oxygen vacancy (V_O) close to the interface between amorphous Al2O3 and amorphous InGaZn4O7, 3-coordinated site (all In) in amorphous InGaZn4O7, 2.6 Å away from interface 2 | HSE06 (remark: one site in one model) | total spin magnetisation in charge state 0: 0.00 μB | shortest distance between In atoms on opposite sides of the vacancy, charge state 0: 3.07 angstrom